Computed values

formula; symmetry; system; functional; result
Li4NaNBr2; R-3m, #166; (11-20) slab, 3.8 Å film; DFT-HSE06; calculated energy gap 2.06 eV
Fe15Co; Pm-3m; neutral Fe vacancy (site 3 of 4), 32-atom cell; DFT-PBEsol; "electronic density of states near the Fermi level (within about 0.4 eV) 0.979 states/eV per atom; spin polarization near E_F 23.81 %; total magnetic moment per cell 66.61 μ_B; maximum local spin moment 2.391 μ_B"
MnFe3Al4; P4/mmm; -; PBEsol+DMFT; "largest screened d-shell local moment in the paramagnetic phase 2.441 μ_B; maximum equal-time d-shell moment 2.865 μ_B"
V5S8; C2/m, #12; niobium substitutional on vanadium (Nb_V) (site 3 of 3), 1 in 10; SevenNet-l3i5 (machine-learned potential); substitutional energy -0.29 eV
NiCo2Rh; P3m1, #156; -; DFT-HSE06; magnetic moment 1.29 μB per atom
CoAuO2; R-3m, #166; (10-10) slab, 8.3 Å film; r2SCAN+rVV10; electron work function 5.04 eV
WLa2N4; Fddd, #70; (010) slab, 5.3 Å film; DFT-PBEsol; γ_surf 1.17 J/m²
SnGa4Sb2Te; I-42m, #121; bismuth substitutional on tellurium (BiTe), 1 in 4; MACE-MPA-0 (machine-learned potential); substitutional energy 0.77 eV